[r²SCAN] Ba(N3)2 (barium diazide) (space group C2/m, No. 12): volumetric mass density = 2.96 g cm⁻³, formation energy with respect to competing phases = 94 meV per atom, cohesive energy = 4.59 eV atom⁻¹; vs expt.: Ba(N3)2 (P21/m): density = 3.22 g/cm³